Computed values

r²SCAN gives substitutional arsenic on the oxygen site (AsO) in corundum-type Ga2O3 (charge +5, As relaxed off the site, like an interstitial beside a vacancy) an As off-centering distance d_off of 1.13 Å.
r²SCAN predicts that As on In's site in zinc-blende InP (space group F-43m) (charge +1, 1 unpaired electron) has an As off-centering distance d_off of 0.00 Å.